Calculated properties

Task: estimate the r2SCAN+rVV10 result for a loss peak (mostly the O-H stretch of weakly hydrogen-bonded OH bonded to two Al) in the infrared difference spectrum (after less before, reacting groups only, field normal to the surface, 20 cm-1 line width) of the step O-SiMe3* + AlMe3 → O-AlMe2* + SiMe4 (earlier: SiMe3(NMe2) binds at O-H and loses NMe2 as HNMe2) on hydroxylated α-Al2O3(0001) with a bridging OH density of 15.3 nm⁻² (A_cell = 1.4 nm²) (remark: such values missed their lab check in r2SCAN+rVV10; the product may have lower forms).
Answer: ω_harm 3889 cm^-1

Task: estimate the r2SCAN-D4//ωB97X-D3(BJ) result for the gas-phase dissociative ionization e⁻ + CoCp(C2Me2) → CoCp + MeC≡CMe⁺ + 2 e⁻ (C2Me2: 2-butyne) (remark: not checked against measurements; a ground state's spin is unsure).
Answer: minimum energy thermochemically required for the reaction at 0 K 11.46 eV

Q: What does harmonic transition-state theory on optB88-vdW//rev-vdW-DF2 give for the reaction BHOC(CF3)(CHC(CF3)(O))* → hfac* + BH* on Rh(100) (hfac: hexafluoroacetylacetonate) (remark: the same calculation in rev-vdW-DF2 missed its lab check on barriers; further bonds break past the saddle)?
A: The log10 of the forward rate constant in s⁻¹ at 200 °C is 5.3, the log10 of the forward rate constant in s⁻¹ at 300 °C is 6.6, the log10 of the forward rate constant in s⁻¹ at 400 °C is 7.6 and the log10 of the reverse rate constant in s⁻¹ at 300 °C, per site at unit coverages is 3.6.

Q: What does PBEsol on HSE06 geometries give for a Si–W defect pair (Si_Hf–W_Hf) in ordered Hf0.5Zr0.5O2 in Pc (polar orthorhombic phase, Hf and Zr in alternate (001) planes, charge -1, spin 3/2, about C1 symmetry, nucleus: W with 6 O at 2.06 to 2.18 Å, part of the defect and with the most spin) (remark: transition-metal guests' couplings missed their lab check; much of the isotropic part may be the PAW potential's error; the PAW potential made test molecules' isotropic parts too large; the orbital term is left out, and may be large; the isotropic part lacks core polarization)?
A: The isotropic hyperfine parameter a for ¹⁸³W is -59.6 MHz.

Q: What does DD-PBE0 on HSE06 geometries give for a Fe–Zn defect pair (Fe_Ga–Zn_Ga) in gallium nitride (charge state -1, total spin 5/2, point group approx. Cs)?
A: The total net spin on iron atoms is 4.05 electrons, the total net spin on gallium atoms is 0.12 electrons, the total net spin on nitrogen atoms is 0.81 electrons and the total net spin on zinc atoms is 0.01 electrons.

Task: estimate the r2SCAN meta-GGA result for interstitial H next to interstitial H in rhombohedral LaAlO3 in R-3c (charge 0, Ci symmetry, local vibrational mode: the highest of 5, mainly a stretch of H-H).
Answer: proportion of the vibrational mode's kinetic energy carried by one atom of the defect's hydrogen pair 0.50, modal KE fraction on the other defect H 0.50 and angle of the mode eigenvector to the crystallographic c axis at the second of the defect's two hydrogen atoms 55 °

Task: estimate the HSE06 hybrid DFT result for an O vacancy holding one H (charge 0; as H on metal; the missing O was bonded to 1 In and 2 Zn; nearest metals Zn at 1.6 Å, In at 2.1 Å, Zn at 2.3 Å, In at 2.9 Å and Zn at 3.4 Å) in amorphous indium-zinc oxide (1:1 In:Zn) (remark: not checked against measurements; a learned potential made the glass; a separate and much higher structure than the next lower charge's).
Answer: relative energy E_rel (zero at the mean of the two neighboring charge states, positive for a never-stable form) 2.09 eV

Task: estimate the RPBE at r2SCAN's lattice result for a Ga–N defect pair (Ga_As–N_As) in gallium arsenide (defect charge -2, Cs point symmetry).
Answer: mean N–Ga distance over 3 neighbors of the defect N atom in a 64-site cell with one k-point 2.065 Å

Task: estimate the DD-r2SCAN + one-dimensional multiphonon theory with HSE06 coupling result for Mg on the Si site (Mg_Si) in 3C-silicon carbide (total magnetization (μB): 2 for q = 0, 1 for q = -1) (remark: the carrier changes its orbital on the way; from an extrapolated curve; other routes probably dominate; such values missed their lab check badly, and real capture can be far faster).
Answer: σp(T = 300 K) for direct multiphonon capture of a hole at a defect of charge -1 1.4e-15 cm²

Q: What does r2SCAN+rVV10 give for the reaction Si-H + H2S → Si-SH + H2 of one molecule with one Si-H bond in hydrogenated amorphous silicon-carbon alloy (a-SiC:H) with 42 at.% H (model composition Si40C44H60) (at one 1.49 Å bond picked as typical, with the attacked Si bonded to 2 H and 2 C, and the leaving H to 1 Si, at the transition state) (remark: the glass is a bond-switching model)?
A: The imaginary frequency ν‡ with the rest of the glass network frozen is 942 cm^-1, the distance of the departing hydrogen atom from the attacked silicon atom is 1.74 Å, the separation between the Si under attack and the incoming molecule's S is 2.60 Å, the S–H distance (S from the molecule, H the transferred atom) is 1.67 Å and the H–H distance between the leaving and transferred atoms is 0.99 Å.

Q: What does r2SCAN meta-GGA give for a Ga atom (bonded to 5 O at 1.84 to 2.02 Å) in amorphous indium-gallium oxide (1:2 In:Ga) (pristine, quenched model 5) (remark: such values missed their lab check; a learned potential made the glass)?
A: The ⁷¹Ga C_Q is -9.2 MHz and the electric field gradient asymmetry parameter is 0.89.

Q: What does B3LYP-D4/C-PCM give for third intermediate, HF2⁻(aq) cleavage of Si-N in SiF3-N(SiH3)2 (Si₃N₄ cluster) (4 further explicit waters, etchant at 1 mol/L, associative path; at this point: adduct)?
A: The distance between the central Si and the leaving N is 2.002 Å.

Q: What does LAK on r2SCAN geometries give for an O atom (neighbours Zn at 1.96 Å (which has 4 O), Zn at 1.97 Å (4 O), Zn at 2.02 Å (4 O), In at 2.15 Å (3 O); 3.09 Å from the defect) at an O vacancy holding one H (charge -1; as H on metal; the missing O was bonded to 2 In and 2 Zn; nearest metals Zn at 1.8 Å, Zn at 2.0 Å, In at 2.3 Å, In at 2.7 Å and Zn at 3.4 Å) in amorphous indium-zinc oxide (1:5 In:Zn) (remark: such values missed their lab check; a learned potential made the glass; it may ionize in a larger cell; metals trap two of the electrons, and in HSE06 such forms are almost never as stable as charge +1)?
A: The C_Q (e²qQ/h) of ¹⁷O is 0.80 MHz and the electric field gradient asymmetry parameter is 0.67.

Q: What does PBEsol on HSE06 geometries give for an O vacancy with 2 Al in place of Hf and Zr beside it (charge +2; 1.2 Å into the orthorhombic Hf0.5Zr0.5O2 from the interface; nearest its centre are O at 1.2 Å, Al at 1.7 Å and Al at 1.9 Å) in a stack of interface model of orthorhombic Hf0.5Zr0.5O2(100) on a-SiO2 (remark: atoms' shifts narrowly missed their lab check; one small model of the interface; the alloy is an ordered stand-in)?
A: The initial-state contribution to the defect-induced O 1s binding-energy shift of an atom 3.1 Å from the defect's center is 0.24 eV, the initial-state contribution to the defect-induced Hf 4f binding-energy shift of an atom 3.1 Å from the defect's center is 0.57 eV, the initial-state O 1s BE shift due to the defect for the atom with the lower of 2 distinct values 3.2 Å from its center is -0.14 eV, the defect-induced initial-state O 1s binding-energy shift for one atom 3.2 Å from the defect center (higher-valued of 2 site types at that distance) is 0.48 eV, the initial-state contribution to the defect-induced O 1s binding-energy shift of an atom 3.4 Å from the defect's center is 0.40 eV and the initial-state contribution to the defect-induced O 1s binding-energy shift of an atom 3.5 Å from the defect's center is 0.16 eV.

Q: What does HSE06-D3(BJ) on r2SCAN+rVV10 geometries give for a bilayer of PtSSe (Se-Pt-S from the bottom) on H-MoTe2 sliding from AbA BaC to AbA CbA stacking (sites labeled bottom to top, uppercase for anions and lowercase for cations, strained to the same lattice parameter) (remark: not checked against measurements)?
A: The change in the potential step ΔV = V(vacuum above) − V(vacuum below) is -28.3 mV and the switchable vertical polarization in 2D (half the absolute difference in areal dipole density between the two states) is 0.125 pC/m.

Task: estimate the harmonic transition-state theory on rev-vdW-DF2 result for the reaction HfCp2(NH)Cl* → Hf(HCl)Cp2N* on Hf/N-terminated HfN(100) (remark: this method missed its lab check on barriers; the barrier may be far too high, as the path may not begin at the reactant's lowest pose; the path's real top is probably higher; probably too high; only an estimate, as no saddle converged; a reactant or product has no intact minimum).
Answer: log10 of the forward rate constant in s⁻¹ at 200 °C -23.8, log10 of the forward rate constant in s⁻¹ at 300 °C -16.9 and log10 of the forward rate constant in s⁻¹ at 400 °C -12.0

Q: What does PBEsol on HSE06 geometries give for Ni on Ti's site in anatase TiO2 in I41/amd (charge -1, spin 1/2, about D2d symmetry, nucleus: Ni with 6 O at 1.85 to 1.99 Å, part of the defect and with the most spin) (remark: transition-metal guests' couplings missed their lab check; much of the isotropic part may be the PAW potential's error; the orbital term is left out, and may be large)?
A: The isotropic ⁶¹Ni hyperfine interaction is 56.5 MHz.

Q: What does HSE06 hybrid DFT give for Ni on the Al site (Ni_Al) in aluminum nitride (charge -2, spin 1/2, about Cs symmetry, nucleus: Al with 4 N at 1.82 to 1.91 Å, 3.17 Å from the atom with the most spin)?
A: The ²⁷Al quadrupolar coupling constant is -6.12 MHz, the asymmetry parameter η is 0.18 and the Voronoi spin population of the atom is 0.001 electrons.

Q: What does harmonic transition-state theory on optB88-vdW//rev-vdW-DF2 give for the reaction Ti(CH3)Cl3* → TiCl3* + CH3* on Al-terminated γ-TiAl(110) precovered with 3.7 CH3CH(CH2)CH3 per nm² (1.37 nm² cell) (remark: the same calculation in rev-vdW-DF2 missed its lab check on clean surfaces' barriers; the layer rearranges into a higher form than its reference, and a lower one may exist; the saddle has no imaginary mode on a rigid slab; may include a further rebuilding of the surface; may be too fast, as any rise to the separated fragments isn't counted)?
A: The log10 of the forward rate constant in s⁻¹ at 200 °C is 6.6, the log10 of the forward rate constant in s⁻¹ at 300 °C is 7.8 and the log10 of the forward rate constant in s⁻¹ at 400 °C is 8.6.

Q: What does PBEsol ΔSCF on r2SCAN+rVV10 geometries give for a C atom (bonded to 3 H and C; one of 3 alike) of intact adsorbed tBuOH on hydroxylated m-HfO2(-111) with terminal and bridging OH coverages of 2.3 and 2.3 nm⁻² (0.76 nm⁻² coverage) (remark: not checked against measurements)?
A: The core-level C 1s binding-energy shift (relative to C bonded to 3 H and C in gaseous tBuOH) is -0.58 eV.

Task: estimate the ωB97M-V//ωB97X-D3(BJ) result for the gas-phase dissociation NbF5(NHMe2) → NbF4(NHMe2) + F (remark: not checked against measurements).
Answer: bond cleavage energy at 0 K 5.37 eV

Q: What does PBEsol on r2SCAN geometries give for Y on the Ni site (Y_Ni) in nickel disilicide in Fm-3m (Δμi ≤ 0 and vacancy E_f ≥ 0 as the only bounds on the rich limits, no limits from other compounds) (remark: not checked against measurements)?
A: The solution energy of Y under Ni-rich conditions, relative to bulk Y is 4.47 eV and the solution energy of Y under Si-rich conditions, relative to bulk Y is 3.11 eV.

Task: estimate the r2SCAN meta-GGA result for an O atom (of a hydroxyl; neighbours In at 2.09 Å (which has 7 O), In at 2.19 Å (6 O), In at 2.36 Å (6 O); H at 1.006 Å; 1.01 Å from the defect) at interstitial H (charge +1; as a hydroxyl; nearest metals In at 2.3 Å, In at 2.5 Å, In at 2.8 Å, In at 2.8 Å and In at 2.8 Å) in amorphous In-Ga oxide (In:Ga = 2:1) (remark: such values missed their lab check; a learned potential made the glass).
Answer: C_Q (e²qQ/h) of ¹⁷O -4.42 MHz and electric field gradient asymmetry parameter 0.73

Task: estimate the ωB97X-D3(BJ) result for gaseous CoCp(C2Me2)(CO) (name: (2-butyne)(carbonyl)(cyclopentadienyl)cobalt).
Answer: ZPE 4.926 eV